Calculated properties

| Crystal | Symmetry | Method | Result |
|---|---|---|---|
| ZnBeS2 | I-42d | DFT-r2SCAN | C11 135 GPa; C12 65.7 GPa; C13 65.1 GPa; C33 127 GPa; C44 65.6 GPa; C66 66.2 GPa |
| Ra2CuAmO6 | I4/mmm | DFT-r2SCAN | m* of holes parallel to the (001) plane 5.9 m₀ |
| Li3Sc2PuSe6 | C2/m | DFT-r2SCAN | Bader volume averaged over Li sites 4.0 Å³; Bader volume averaged over Sc sites 10.9 Å³; Bader volume averaged over Pu sites 20.7 Å³; Bader volume averaged over Se sites 34.7 Å³ |
| ZnInON | Pca21 | DFT-r2SCAN | electron band mass 0.09 m₀ |
| Ba3O2S | P-3m1 | r2SCAN shifted to the HSE06 gap | long-wavelength index of refraction 2.03; high-frequency relative permittivity 4.13; real refractive index (589 nm) 2.11; double refraction at long wavelengths 0.028; optical anisotropy Δn (589 nm) 0.027; Abbe no. 17 |
| Zr2AgAu | Pmma | DFT-r2SCAN | formation enthalpy -0.37 eV atom⁻¹ |
| Cu3Zn2Ga | Cmmm | DFT-r2SCAN | Cu–Zn nearest-neighbor distance 2.53 angstrom; Cu–Ga nearest-neighbor distance 2.54 angstrom |
| Cs2SnF6 (cesium hexafluorostannate) | P-3m1 | DFT-r2SCAN | EFG Vzz (Cs) 0.35 ×10²¹ V/m²; η of the EFG at Cs 0.00; modulus of the cesium nuclear quadrupole coupling e²Qq/h 0.029 MHz; highest Cs NQR frequency 0.006 MHz; EFG Vzz (Sn) 2.94 ×10²¹ V/m²; η of the EFG at Sn 0.00 |